DFT results

BaSrZnN2 [I4mm] was studied in DFT-r2SCAN, where its hole effective mass m_h* in the (001) plane equals 0.70 m0 and its effective mass of holes in the c direction equals 5.2 m0. Within DFT-r2SCAN, Na2SrBe2F8 [R-3m] is found to have a hole effective mass m_h* in the (001) plane of 4.2 m0 and an effective mass of holes in the c direction of 25 m0. Within r2SCAN+rVV10, Fr3Rb2AuSb2 [R-3m] is found to have a hole effective mass m_h* in the (001) plane of 1.2 m0 and an effective mass of holes in the c direction of 1.0 m0. Within r2SCAN+rVV10, C13H14N2O2 [P-1] is found to have a m_h at 2° to [100] of 3.2 m0 and an effective hole mass along a direction tilted 9° from the c axis of 13 m0. Within r2SCAN+rVV10, LiAg2AsSe4 [I-4] is found to have a hole effective mass m_h* in the (001) plane of 1.0 m0 and an effective mass of holes in the c direction of 0.76 m0. AgCoF4 [Cmmm] was studied in r2SCAN+U, where its effective mass of holes in the b direction equals 1.8 m0, its effective mass of holes in the c direction equals 6.5 m0 and its hole eff. mass (a direction) equals 7.4 m0. Pb4Sn3WO13 [R3m] was studied in DFT-r2SCAN, where its hole effective mass m_h* in the (001) plane equals 1.9 m0. C9H20Cl2N2O5Pt [P-1] was studied in r2SCAN+rVV10, where its m_h* (7° from a*) equals 40 m0. Y2Se3 [C2/c] was studied in r2SCAN+rVV10, where its hole eff. mass (9° from ab-plane normal) equals 0.48 m0, its m_h at 9° to [100] equals 1.4 m0 and its effective mass of holes in the b direction equals 1.4 m0. Within DFT-r2SCAN, CaCuScTeSe2 [Cmcm] is found to have a hole eff. mass (a direction) of 0.19 m0 and an effective mass of holes in the c direction of 0.81 m0. Within DFT-r2SCAN, CuMgGe2O6 [C2/c] is found to have a m_h at 19° to [100] of 2.6 m0, an effective mass of holes in the b direction of 4.5 m0 and a hole eff. mass (19° from ab-plane normal) of 38 m0. CaMnTi(PO4)3 [Cc] was studied in r2SCAN+U, where its m_h* (3° from a*) equals 1.5 m0, its effective hole mass along a direction tilted 3° from the c axis equals 2.5 m0 and its effective mass of holes in the b direction equals 3.2 m0. LiY4AgO8 [Cmmm] was studied in DFT-r2SCAN, where its effective mass of holes in the c direction equals 1.3 m0, its hole eff. mass (a direction) equals 1.3 m0 and its effective mass of holes in the b direction equals 3.7 m0. TiSnF6 [C2/m] was studied in DFT-r2SCAN, where its effective hole mass along a direction tilted 3° from the c axis equals 0.84 m0, its effective mass of holes in the b direction equals 0.90 m0 and its m_h* (3° from a*) equals 1.1 m0. Within r2SCAN+rVV10, BaAgAs [I41md] is found to have a hole effective mass m_h* in the (001) plane of 0.59 m0 and an effective mass of holes in the c direction of 0.75 m0. RuS3O9 [Cc] was studied in DFT-r2SCAN, where its effective hole mass along a direction tilted 15° from the c axis equals 11 m0, its effective mass of holes in the b direction equals 20 m0 and its m_h* (15° from a*) equals 30 m0.